First-principles data

[DFT (r2SCAN)] C vacancy with added 4 H near the interface of SiO2 on the polar faces of 4H-SiC, depth 3.8 Å in the 4H-SiC, SiO2 on Si-face (0001), interface 1 (remark: one site in one model; shallow levels aren't counted): stable charge state at the VBM of 4H-SiC = 2 e, stable charge state at the CBM of 4H-SiC = 0.00 e